Calculated properties

When the first transition state in the aqueous cleavage of the Si-O bond of Si(NH2)(OH)2-OSiH3 (a cluster model of silicon oxynitride) by HO2⁻ (keeping its O-O bond) (3 further explicit waters, etchant at 1 mol/L, associative path; at this point: Si-O forms and H transfer) is calculated with B3LYP-D4/C-PCM, the Si–O distance to the leaving group is 1.702 angstrom, the imaginary-mode frequency ν_i (magnitude) is 222 cm-1, the r(Si–O, forming) is 2.140 angstrom and the angle between the incoming and leaving groups at the reaction center is 178 deg.
When the first intermediate in the aqueous cleavage of the Si-O bond of SiF-O at a corner of the prism Si6O9, on the edge between its two triangles, whose other corners bear H (a cluster model of SiO2) by HF (3 further explicit waters, etchant at 1 mol/L, associative path; at this point: adduct) is calculated with B3LYP-D4/C-PCM, the Si–O distance to the leaving group is 1.666 angstrom.
We ran B3LYP-D4/C-PCM on the transition state in the aqueous cleavage of the Si-O bond of Si(CH=CH2)(CH3)2-OSiH3 (a cluster model of a silylated oxide or low-k film) by acid hydrolysis with H3O⁺ (3 further explicit waters, etchant at 1 mol/L, direct path with no adduct; at this point: Si-O forms, Si-O breaks and H transfer) and found that its Si–O distance to the leaving group is 1.805 angstrom, its imaginary-mode frequency ν_i (magnitude) is 60 cm-1, its r(Si–O, forming) is 2.894 angstrom and its angle between the incoming and leaving groups at the reaction center is 177 deg.
When the second intermediate along the H₃PO₄-mediated Si–N hydrolysis pathway of an aqueous Si(NH₂)₃-NHSiH₃ cluster representing Si3N4 (3 further explicit waters, etchant at 1 mol/L, associative path; at this point: adduct) is calculated with B3LYP-D4/C-PCM, the length of the new Si-O bond is 1.674 angstrom and the entering group–reaction centre–leaving group bond angle is 119 deg.